Within r²SCAN, NaAu₂ (Fd3̄m) is found to have an electrons per atom (filled shells, Au 5d) of 9.8 and a band centre from the Fermi level (filled shells, Au 5d) of -4.49 eV.

BaVWO₆ (C2) was studied in HSE06, where its computed least direct gap equals 2.94 eV and its computed band gap with spin-orbit coupling equals 2.79 eV.